First-principles data

## oxygen vacancy in amorphous In–Ga–Zn–O (In:Ga:Zn = 3:1:1), 168-atom sample no. 6
HSE06 + transition-state theory with r2SCAN prefactors results
remark: a learned potential made the glass; not checked against measurements
E_a from an Arrhenius fit of the defect diffusivity over 100–400 °C, charge state +2: 1.78 eV
log₁₀(D₀ / cm² s⁻¹) for charge state +2, 100–400 °C: 0.7

## amorphous InGaZnO4 of low density (4.75 g/cm³), O atom (bonded to 2 In, 1 Ga and 1 Zn at 1.87 to 2.24 Å), defect-free, quenched sample 8
LAK on r2SCAN geometries results
remark: such values missed their lab check; a learned potential made the glass; the sign means little, as η is near 1
¹⁷O QCC (C_Q): -2.46 MHz

## surface-bound CH3CH2C on PtSi (011) in the b < a < c axis setting, Si-terminated
rev-vdW-DF2 results
remark: the surface itself rearranges
smallest bond length between C of the adsorbate and Si of the surface: 1.86 Å
smallest bond length between C of the adsorbate and Pt of the surface: 2.42 Å
longest C–C bond in the adsorbed species: 1.53 Å
maximum C–H bond distance in the adsorbate: 1.11 Å

## RuSi (space group Pm-3m), randomly placed Si vacancies, 2.8 per 100 lattice sites, or 6% of the Si sites, atoms at rest, averaged over directions
LDA + Kubo-Greenwood on PBEsol geometries results
remark: not checked against measurements; the extrapolation to zero broadening is over 20% unsure; may be somewhat high, as the method gives the perfect crystal a resistivity too
electrical resistivity in the T → 0 limit: 10.3 μΩ cm
ratio of residual resistivity ρ_0 to defect content: 3.6 μΩ cm per % of sites

## gaseous In(allyl)2, name: bis(allyl)indium
B2GP-PLYP-D3(BJ)//ωB97X-D3(BJ) results
remark: not checked against measurements
IE_v: 6.47 eV
adiabatic ionization potential: 5.97 eV
vertical first electron affinity: 1.43 eV
electron affinity (adiabatic): 1.88 eV
anion VDE: 2.07 eV

## bare bixbyite In2O3(111), reaction In* + 3 HCl(g) + en(g) → In vacancy holding 3 H + InCl3(en)(g) (en = ethylenediamine) at a top In atom (originally bonded to 5 O), 1.78 nm² cell
ωB97M-V//r2SCAN+rVV10 results
remark: not checked against measurements; the last uptake includes an O atom's return to its site
energy change of the overall reaction per etched atom: -3.19 eV

## surface step cyclo[C(CH2CH3)CH2CH2CH2CH2]* → cyclo[C(CH2CH3)CH2CH2CH2CH]* + H* on the Ni-terminated δ-Ni2Si(100) surface, axes b < a < c
optB88-vdW//rev-vdW-DF2 results
remark: the same calculation in rev-vdW-DF2 missed its lab check
activation barrier relative to the adsorbed reactant: 0.05 eV

## Ni2CaGe2 (space group I4/mmm, #139)
RPBE results
remark: not checked against measurements
areal ballistic conductance for transport normal to the (001) plane: 0.635 ×10¹⁵ S/m²
areal ballistic conductance for transport normal to the (100) plane: 0.771 ×10¹⁵ S/m²
areal ballistic conductance for transport normal to the (110) plane: 0.748 ×10¹⁵ S/m²
areal ballistic conductance for transport normal to the (101) plane: 0.774 ×10¹⁵ S/m²
areal ballistic conductance for transport normal to the (111) plane: 0.758 ×10¹⁵ S/m²
orientation-averaged ballistic conductance per unit area: 0.743 ×10¹⁵ S/m²

## monoclinic (P21/c) Hf0.5Zr0.5O2 with Al on 12.5% of the cation sites, Ge on 6.25% of the cation sites and compensating vacancies on 3.12% of the O sites, stress-free, one quasi-random Hf13Zr13Al4Ge2O62 cell
HSE06 hybrid DFT results
remark: not checked against measurements
mean optical dielectric constant: 4.16

## bare C54-TiSi2(001), surface Ti atom (bonded to 8 Si, and to N of the adsorbate; 0.1 Å above the adsorbate-free surface's top heavy atom) beside intact adsorbed NMe3, coverage 0.64 per nm²
RPBE ΔSCF on r2SCAN+rVV10 geometries results
remark: its lab check passed, but had no case like this; the thin slab distorts; the surface is metastable, as it has a lower form
ΔE_B(Ti 2p3/2) relative to the substrate line: 0.68 eV

## TiF4 adsorbed on the hydroxylated α-Al2O3 (0001) surface (15.3 bridging OH nm⁻²), coverage 0.73 per nm², intact
HSE06-D3//r2SCAN+rVV10 results
remark: not checked against measurements
adsorption energy (negative if bound): -1.28 eV

## CHCHCHCHCH(ads) on TiN(100) with N/Ti termination
rev-vdW-DF2 results
total net Bader charge summed over the adsorbate atoms: -1.24 e
work function change upon adsorption at one adsorbate per 1.07 nm²: 0.79 eV
wavenumber of the stiffest harmonic adsorbate mode: 2947 cm⁻¹